{"formula": "tetragonal rhodium nickel sulfide Rh5NiS8", "sg": "I-4m2", "xc": "PBEsol+DMFT", "max. long-lived d moment (PM state) [μ_B]": 0.239, "maximum instantaneous local moment of a d shell [μ_B]": 1.320}
{"formula": "monoclinic Ti6P2O", "sg": "C2/m", "xc": "PBEsol+DMFT", "max. long-lived d moment (PM state) [μ_B]": 0.165, "maximum instantaneous local moment of a d shell [μ_B]": 1.656, "quasiparticle mass enhancement 1/Z": 1.232}
{"formula": "MnGaGe", "sg": "P4/nmm", "xc": "PBEsol+DMFT", "max. long-lived d moment (PM state) [μ_B]": 1.840, "maximum instantaneous local moment of a d shell [μ_B]": 2.530}
{"formula": "orthorhombic strontium manganese platinum phosphide Sr2MnPt7P3", "sg": "F222", "case": "S_P center (4-fold site), site fraction 1/6", "xc": "PBEsol+DMFT", "max. long-lived d moment (PM state) [μ_B]": 4.170, "maximum instantaneous local moment of a d shell [μ_B]": 4.239}